{"formula": "trigonal Cd3MgTe4", "sg": "P3m1", "xc": "r2SCAN+D3(BJ)-ATM", "lowest optical phonon at the zone centre (negative if imaginary) [cm⁻¹]": 23.78, "mean electronic relative permittivity": 6.611, "long-wavelength refractive index (mean over directions)": 2.571}
{"formula": "tetragonal AlAgSiS4", "sg": "I-4", "case": "ε_biax = +0.5% in the (001) plane", "xc": "r2SCAN+D4", "lowest optical phonon at the zone centre (negative if imaginary) [cm⁻¹]": 65.26, "mean electronic relative permittivity": 4.995, "long-wavelength refractive index (mean over directions)": 2.235, "birefringence (extraordinary less ordinary index)": -0.021}
{"formula": "CdI2-type hafnium(IV) selenide", "case": "strained +4.5% in shear between [1-100] and [0001]", "xc": "r2SCAN+D3(BJ)", "lowest optical phonon at the zone centre (negative if imaginary) [cm⁻¹]": 103.4}
{"formula": "Heusler GaMnCo2", "sg": "Fm-3m", "case": "+1.6% strain applied along the [110] axis", "xc": "DFT (PBEsol)", "lowest optical phonon at the zone centre (negative if imaginary) [cm⁻¹]": 223.1}
{"formula": "HfNF", "sg": "R-3m", "xc": "PET-MAD-S 1.6 (machine-learned potential)", "lowest optical phonon at the zone centre (negative if imaginary) [cm⁻¹]": 111.5}
{"formula": "2H-tantalum(IV) selenide", "case": "strained +2.25% in shear between [1-100] and [0001]", "xc": "r2SCAN+D3(BJ)", "lowest optical phonon at the zone centre (negative if imaginary) [cm⁻¹]": 17.01}
{"formula": "orthorhombic Cu2Rh3Ca2B4", "sg": "Fmmm", "xc": "DFT (PBEsol)", "lowest optical phonon at the zone centre (negative if imaginary) [cm⁻¹]": 47.09}
{"formula": "tetragonal InAuPt2", "sg": "P4/mmm", "xc": "DFT (PBEsol)", "lowest optical phonon at the zone centre (negative if imaginary) [cm⁻¹]": 90.48}